calcium boride (CaB6) (Pm-3m)
functional: PET-OMat-S (machine-learned potential)
Voigt–Reuss–Hill shear modulus: 79.67 GPa
Young's modulus (Voigt–Reuss–Hill average): 199.4 GPa
elastic stiffness constant C11: 402.8 GPa
elastic stiffness constant C12: -0.51 GPa
elastic stiffness constant C44: 37.80 GPa
νH: 0.252
experiment: Young's modulus 451 GPa (CaB6 type)

GaAlNb2Zr2 (Imma)
functional: DFT-r2SCAN
atomic volume: 19.2 Å3/atom